Experimentally, OZn (phase not stated) has a band gap of 3.4 eV (bulk, experimental value). Calculations on OZn (space group P3m1, #156) with GW (G₀W₀@r²SCAN) yield a theoretical VBM–CBM gap of 3.03 eV.
With GW (G₀W₀@r²SCAN), we obtain for Ag$_{2}$GeS$_{2}$Te (space group Imm2, #44) a theoretical VBM–CBM gap of 1.15 eV.
With HSE, we obtain for Ni$_{2}$NpO$_{8}$Pt (space group Cmmm, #65) a theoretical VBM–CBM gap of 0.17 eV.
Calculations on C$_{44}$H$_{28}$LiN$_{4}$ (space group P-1, #2) with r²SCAN+rVV10 yield a theoretical VBM–CBM gap of 0.57 eV.
With HSE, we obtain for Ca$_{3}$O$_{6}$Sb (space group R-3, #148) a theoretical VBM–CBM gap of 0.23 eV.
Calculations on CuNa$_{2}$S$_{6}$U$_{2}$ (space group C2/c, #15) with r²SCAN yield a theoretical VBM–CBM gap of 0.24 eV.
Calculations on Ba$_{3}$Ir$_{2}$O$_{9}$Y (space group P-3m1, #164) with HSE yield a theoretical VBM–CBM gap of 0.41 eV.
Calculations on Ca$_{3}$Cu$_{2}$P$_{4}$Zn$_{2}$ (space group P-3m1, #164) with GW (G₀W₀@HSE06) yield a theoretical VBM–CBM gap of 1.01 eV.